Calculated properties

Calculations on Ge on Si's site at the perfect screw dislocation in Si [Fd-3m] (Burgers vector 1/2⟨110⟩, line along ⟨110⟩, core structure: glide set, reconstructed with a double period, one defect per 15.4 Å of line) with r²SCAN (remark: this method missed its lab check) yield a binding energy to the dislocation (positive if they attract, charge 0) of 0.06 eV.